DFT results

Task: estimate the r2SCAN result for C at the (10-11)[1-210] symmetric tilt grain boundary of hcp Ru (most stable site, one solute atom per 0.66 nm²).
Answer: closest C-Ru separation at the solute atom 1.99 Å, Bader charge of the carbon solute -0.86 e and Voronoi volume V<sub>V</sub> of solute C 8.7 Å³